Computed values

Mg solute at the Σ5(210)[001] STGB in bcc W, A = 0.90 nm² per solute by PBEsol (remark: the same calculation in r2SCAN missed its lab check) → segregation energy from a substitutional site in bulk W (negative if bound) (most stable site) -0.73 eV